First-principles data

compound; space group; theory; remark; result
Mg3Ta2N4; #194; DFT-r2SCAN; the magnetic order is undecided; "largest atomic moment 0.08 μB; magnetisation 0.06 T; size of the spin polarisation at Fermi level 36 %"
NdMn2SnSi; #107; DFT-r2SCAN; 4f moments left out; "largest atomic moment 3.67 μB; magnetisation 0.00 T; size of the spin polarisation at Fermi level 0.00 %; lead of parallel spins over the best other order -33 meV per magnetic atom"
NbMoO2Br4; #15; r²SCAN+U+rVV10; -; "largest atomic moment 1.57 μB; magnetisation 0.00 T; lead of parallel spins over the best other order -25.4 meV per magnetic atom"
Y6CrGe; C2/m; DFT-r2SCAN; -; "largest atomic moment 3.56 μB; magnetisation 0.00 T; size of the spin polarisation at Fermi level 0.00 %; lead of parallel spins over the best other order -178 meV per magnetic atom"